## TiNiSi2 (Pmn21, #31)
PBEsol results
DOS near E_F (about ±0.2 eV): 0.360 states/eV per atom

## InBP2 (R3m), (11-20) surface, 7.4 Å film
PBEsol results
electron affinity (EA): 4.5 eV

## Nb2W3Mo2 (C2/m, #12), (100) facet, 9.9 Å thick
PBEsol results
DOS near E_F (about ±0.2 eV): 0.753 states/eV per atom

## Fe2CoNi3O8 (R-3m)
PBEsol results
remark: doubtful
volume per atom: 10 Å³ per atom

## WS2 (P63/mmc, #194), neutral S vacancy (V(S)), S-rich limit, 24-atom supercell
SevenNet-l3i5+D3(BJ) (machine-learned potential) results
formation enthalpy: 3.3 eV

## Pd3P2S8 (P-3m1, #164), 2D sheet, 3L
PBE+D3(BJ) results
energy of cleavage: 0.4 J m⁻²

## Ni, (111) film, about 14 Å thick
AM05 results
DOS near E_F (about ±0.2 eV): 1.651 states/eV per atom
spin polarization near E_F: -79.61 %
max. atomic spin moment m_s: 0.714 μB

## Hf2CN (R-3m), (11-20) surface, 6.4 Å film
PBEsol results
DOS near E_F (about ±0.2 eV): 0.548 states/eV per atom

## RhCo (P-6m2, #187), (11-20) facet, 3.9 Å thick
PET-OMat-S (machine-learned potential) results
surface energy per unit area: 2.3 J m⁻²

## BiSi2TaO8 (I-4m2), (100) surface, 3.4 Å film
HSE06@PBE results
E_vac − E_VBM: 7.5 eV

## Sb2Se2Te (R3m, #160), 2D sheet, 3L
PBE+D3(BJ) results
remark: doubtful
electron affinity (EA): 4.2 eV

## 3C-SiC (F-43m, #216)
CHGNet 0.3.0 (machine-learned potential) results
bulk elastic modulus: 219 GPa
measured: bulk modulus = 224 GPa (β (cubic))

## hexagonal-diamond Ge (P63/mmc, #194), (0001) facet, 13.2 Å layer with hydrogen surface passivation
r²SCAN results
electron affinity (EA): 3.9 eV

## ordered Ge0.5Si0.5O2 (P21, #4), (001) facet, 7.1 Å thick
HSE06@PBE results
electron affinity (EA): 4.8 eV

## Al2GeSiO7 (Cm), (010) surface, 7.8 Å film
HSE06@PBE results
calculated energy band gap: 4.7 eV

## AgCuAs2S2 (Pmn21, #31), (100) facet, 3.9 Å thick
PBE results
E_vac − E_VBM: 5.1 eV